Q: What does MS0 give for Lu4InGaN2 [P-6m2] (on the lattice of Y4InGaN2)?
A: The density of states within about 0.2 eV of the Fermi energy is 0.482 states/eV per atom.